Compound & Symmetry & Case & Functional & Density of states within about 0.2 eV of the Fermi level [states/eV per atom] & Spin polarisation near the Fermi level [%] & Largest spin moment on one atom [μB] & Energy relative to the unstrained cell [meV/atom] & Mean in-plane stress, positive in tension [GPa] \\
\hline
KCu$_3$MnS$_4$ (potassium copper manganese sulfide) & P$\bar{4}$3m & +1.5% biaxial strain in the (001) plane, other dimensions held & GGA-PBEsol & 0.584 & 100 & 2.603 & 2.852 & 1.556 \\